La3AsO6 (space group R-3) | vdW-DF-cx (remark: doubtful: it includes the strain energy of another functional's geometry) | formation energy per atom -2.92 eV/atom
CdZnGe2Bi4 (space group I-4) | GGA-PBEsol | volume per atom 32.7 Å3/atom
PdFrH2 (space group Cmcm) | r²SCAN | volume per atom 23.2 Å3/atom
YCa2Ba (space group P4/mmm) | HSE | average DOS within approximately ±0.2 eV of the Fermi level 1.144 states/eV per atom | average electron speed at the Fermi level 1.753 10⁵ m/s
GaMgSrGe2 (space group I-4m2) | PET-MAD-S 1.6 (machine-learned potential) | B0 50 GPa
ordered Cd0.25Hg0.75S (space group P-43m) | GGA-PBEsol | frequency of the lowest Γ-point optical mode (negative values denote imaginary frequencies) 23.46 cm-1
Cs2HfSe3 (space group Cmcm) | HSE | volume per atom 38.0 Å3/atom
MgPb2S3 (space group P-3m1) | RPA@r2SCAN | formation energy per atom -1.02 eV/atom